Calculations on Br⁺ fragment ion production via e⁻ + SiCl2Br2 → SiCl2Br + Br⁺ + 2e⁻ in the gas phase with ωB97M-V//ωB97X-D3(BJ) (remark: not checked against measurements) yield a thermochemical threshold energy at 0 K of 15.56 eV. With r²SCAN-D4//ωB97X-D3(BJ), we obtain for the gas-phase DEA reaction MnH(CO)3 + e⁻ → Mn(CO)3 + H⁻ (remark: not checked against measurements; a ground state's spin is unsure) a thermochemical threshold energy at 0 K of 1.78 eV. Calculations on O⁻ formation via the gas-phase ion-pair process NiO + e → O⁻ + Ni⁺ + e with B2GP-PLYP-D3(BJ)//ωB97X-D3(BJ) (remark: not checked against measurements; the double hybrid and the other functionals disagree; spin-contaminated) yield a thermochemical threshold energy at 0 K of 8.94 eV. With CCSD(T)//ωB97X-D3(BJ), we obtain for dissociative electron attachment to gas-phase GeH(OH) forming OH⁻ and GeH (remark: not checked against measurements) a thermochemical threshold energy at 0 K of 2.52 eV. With B2GP-PLYP-D3(BJ)//ωB97X-D3(BJ), we obtain for the gas-phase dissociative electron attachment e⁻ + MoCp(CO)2 → Mo(CO)2 + Cp⁻ (remark: not checked against measurements; a ground state's spin is unsure) a thermochemical threshold energy at 0 K of 2.78 eV. With ωB97M-V//ωB97X-D3(BJ), we obtain for the gas-phase dissociative ionization e⁻ + MeOCH2CH2OMe → CH3OCHCH2OCH3 + H⁺ + 2 e⁻ (parent molecule: 1,2-dimethoxyethane) a thermochemical threshold energy at 0 K of 17.42 eV. Calculations on the gas-phase dissociative ionization e⁻ + WPhF5 → WPhF4⁺ + F + 2 e⁻ with ωB97M-V//ωB97X-D3(BJ) (remark: not checked against measurements) yield a thermochemical threshold energy at 0 K of 11.99 eV. With r²SCAN-D4//ωB97X-D3(BJ), we obtain for the gas-phase ion-pair formation e⁻ + Ir(Me-amd)(C2H4)2 → Ir(C2H4)2⁺ + Me-amd⁻ + e⁻ (Me-amd: N,N'-dimethylacetamidinato) (remark: not checked against measurements; a ground state's spin is unsure) a thermochemical threshold energy at 0 K of 9.27 eV. Calculations on the gas-phase dissociative electron attachment e⁻ + GaMe2(OtBu) → GaMe2⁻ + OtBu with PBE0-D3(BJ)//ωB97X-D3(BJ) (remark: not checked against measurements) yield a thermochemical threshold energy at 0 K of 3.05 eV. Calculations on the gas-phase ion-pair formation e⁻ + i-C3F7 → CF3CF⁻ + CF3⁺ + e⁻ (parent molecule: heptafluoroisopropyl radical) with r²SCAN-D4//ωB97X-D3(BJ) (remark: not checked against measurements) yield a thermochemical threshold energy at 0 K of 10.94 eV. Calculations on the gas-phase dissociative ionization e⁻ + GeMeCl3 → GeMeCl2 + Cl⁺ + 2 e⁻ with CCSD(T)//ωB97X-D3(BJ) (remark: not checked against measurements) yield a thermochemical threshold energy at 0 K of 16.97 eV. With PBE0-D3(BJ)//ωB97X-D3(BJ), we obtain for dissociative electron attachment to gas-phase Ir(C2H4)(CO) producing Ir(C2H4)⁻ and CO (remark: not checked against measurements; a ground state's spin is unsure) a thermochemical threshold energy at 0 K of 1.89 eV. Calculations on the gas-phase ion-pair formation e⁻ + AsHMe2 → AsMe2⁺ + H⁻ + e⁻ with r²SCAN-D4//ωB97X-D3(BJ) (remark: not checked against measurements) yield a thermochemical threshold energy at 0 K of 10.24 eV. With CCSD(T)//ωB97X-D3(BJ), we obtain for the gas-phase dissociative electron attachment e⁻ + ZrCl(OMe) → Zr(OMe) + Cl⁻ (remark: not checked against measurements; a ground state's spin is unsure) a thermochemical threshold energy at 0 K of 1.46 eV. With ωB97M-V//ωB97X-D3(BJ), we obtain for the gas-phase dissociative ionization e⁻ + Ir(acac)(cod) → Ir(cod) + acac⁺ (rearranged) + 2 e⁻ (acac: acetylacetonato, cod: 1,5-cyclooctadiene) (remark: not checked against measurements) a thermochemical threshold energy at 0 K of 13.43 eV. Calculations on the gas-phase ion-pair formation e⁻ + SiMe(CF3) → SiMe⁺ + CF3⁻ + e⁻ with PBE0-D3(BJ)//ωB97X-D3(BJ) (remark: not checked against measurements) yield a thermochemical threshold energy at 0 K of 8.54 eV. With r²SCAN-D4//ωB97X-D3(BJ), we obtain for the gas-phase dissociative ionization e⁻ + SiMe(NEt2) → SiMe + NEt2⁺ (rearranged) + 2 e⁻ (remark: not checked against measurements) a thermochemical threshold energy at 0 K of 8.98 eV. Calculations on the gas-phase dissociative electron attachment e⁻ + MgHEt → MgEt + H⁻ with r²SCAN-D4//ωB97X-D3(BJ) (remark: not checked against measurements) yield a thermochemical threshold energy at 0 K of 2.11 eV. With PBE0-D3(BJ)//ωB97X-D3(BJ), we obtain for the gas-phase dissociative electron attachment e⁻ + TiCl3(acac) → TiCl2(acac)⁻ + Cl (acac: acetylacetonato) (remark: not checked against measurements; a ground state's spin is unsure) a thermochemical threshold energy at 0 K of 1.52 eV. Calculations on the gas-phase dissociative electron attachment e⁻ + Ta(NtBu)(NH2) → Ta(NH2) + NtBu⁻ with PBE0-D3(BJ)//ωB97X-D3(BJ) (remark: not checked against measurements) yield a thermochemical threshold energy at 0 K of 5.60 eV. With B2GP-PLYP-D3(BJ)//ωB97X-D3(BJ), we obtain for the gas-phase dissociative ionization e⁻ + tBuOH → CH3C(CH2)(CH3)OH⁺ (rearranged) + H + 2 e⁻ (parent molecule: tert-butanol) (remark: this method's mean absolute error is over its lab check's limit) a thermochemical threshold energy at 0 K of 10.09 eV. Calculations on the gas-phase dissociative ionization e⁻ + Hf(tBu)(OMe)3 → Hf(OMe)3 + tBu⁺ + 2 e⁻ with ωB97M-V//ωB97X-D3(BJ) (remark: not checked against measurements) yield a thermochemical threshold energy at 0 K of 9.56 eV. Calculations on the gas-phase ion-pair formation e⁻ + HfBr(NMe2)2 → HfBr(NMe2)⁺ + NMe2⁻ + e⁻ with ωB97M-V//ωB97X-D3(BJ) (remark: not checked against measurements) yield a thermochemical threshold energy at 0 K of 9.98 eV. With r²SCAN-D4//ωB97X-D3(BJ), we obtain for the gas-phase dissociative electron attachment e⁻ + ZnCl2(OH2) → ZnCl2⁻ + H2O (remark: not checked against measurements) a thermochemical threshold energy at 0 K of -0.63 eV. With r²SCAN-D4//ωB97X-D3(BJ), we obtain for the gas-phase ion-pair formation e⁻ + ZrF4(C2H4) → ZrF4⁻ + C2H4⁺ + e⁻ (remark: not checked against measurements) a thermochemical threshold energy at 0 K of 9.92 eV. Calculations on the dissociative attachment of a free electron to HOF (gas phase, products OF⁻ and H) with r²SCAN-D4//ωB97X-D3(BJ) (remark: not checked against measurements) yield a thermochemical threshold energy at 0 K of 1.97 eV. Calculations on dissociative ionization of gas-phase WSF2 by electron impact to give WF2⁺ + S + 2e⁻ with ωB97M-V//ωB97X-D3(BJ) (remark: not checked against measurements) yield a thermochemical threshold energy at 0 K of 13.85 eV. With B2GP-PLYP-D3(BJ)//ωB97X-D3(BJ), we obtain for the gas-phase DEA reaction ScCl2Br + e⁻ → ScClBr + Cl⁻ (remark: not checked against measurements) a thermochemical threshold energy at 0 K of 1.76 eV. With CCSD(T)//ωB97X-D3(BJ), we obtain for the dissociative attachment of a free electron to RhBr4 (gas phase, products RhBr3⁻ and Br) (remark: not checked against measurements; a large triples correction; a ground state's spin is unsure) a thermochemical threshold energy at 0 K of -2.42 eV. Calculations on the ionizing electron–MoBr(CO) collision producing MoBr + CO⁺ + 2e in the gas phase with r²SCAN-D4//ωB97X-D3(BJ) (remark: not checked against measurements) yield a thermochemical threshold energy at 0 K of 15.48 eV. With ωB97M-V//ωB97X-D3(BJ), we obtain for the gas-phase DEA reaction Si(O)H(OH) + e⁻ → SiO(OH) + H⁻ (remark: not checked against measurements) a thermochemical threshold energy at 0 K of 2.99 eV. With r²SCAN-D4//ωB97X-D3(BJ), we obtain for the gas-phase dissociative electron attachment e⁻ + CF2ClCF2Cl → CF2Cl⁻ + CF2Cl (parent molecule: 1,2-dichlorotetrafluoroethane) (remark: not checked against measurements) a thermochemical threshold energy at 0 K of 1.52 eV.